DFT results

At the hybrid DFT (HSE06) level, the Hf_Al–Ca_Al pair in alpha-Al2O3 (charge +2, spin 1, about C1 symmetry, nucleus: Al with 6 O at 1.79 to 2.16 Å, 5.86 Å from the atom with the most spin) shows a quadrupole coupling eQVzz/h of ²⁷Al of -7.03 MHz, a field-gradient asymmetry η of 0.87, a net spin on the atom (in its Voronoi cell) of -0.007 electrons, a net s spin on the atom (in its PAW sphere) of -0.003 electrons, a net p spin on the atom (in its PAW sphere) of -0.004 electrons and a net d spin on the atom (in its PAW sphere) of -0.001 electrons.